Computed values

| compound | case | functional | remark | initial-state Si 2p binding-energy shift caused by the defect (one atom 1.7 Å from the defect's centre) [eV] | initial-state Si 2p binding-energy shift caused by the defect (one atom 2.0 Å from the defect's centre) [eV] | initial-state O 1s binding-energy shift caused by the defect (one atom 2.1 Å from the defect's centre) [eV] | initial-state O 1s binding-energy shift caused by the defect (one atom 2.2 Å from the defect's centre) [eV] | initial-state Si 2p binding-energy shift caused by the defect (one atom 2.2 Å from the defect's centre) [eV] | initial-state Si 2p binding-energy shift caused by the defect (one atom 2.7 Å from the defect's centre) [eV] |
|---|---|---|---|---|---|---|---|---|---|
| Si(001) with an overlayer of SiO₂ | regular Si-Si bond with added H (charge +1; 0.1 Å into the Si from the interface; nearest its centre are Si at 1.7 Å, Si at 2.0 Å and O at 2.1 Å) in a stack | PBEsol on HSE06 geometries | atoms' shifts narrowly missed their lab check; one small model of the interface; the passivant doesn't stay bonded at the defect; the named bond stays whole, and another breaks | 0.36 | 0.40 | 0.35 | 0.38 | 0.53 | 1.00 |